* amorphous In-Ga-Zn oxide (In:Ga:Zn = 2:1:2), O atom (bonded to 4 In and 1 Zn at 1.99 to 2.63 Å), defect-free, quenched sample 2: LAK on r2SCAN geometries (remark: such values missed their lab check; a learned potential made the glass; the sign means little, as η is near 1) NQCC C_Q for ¹⁷O -1.27 MHz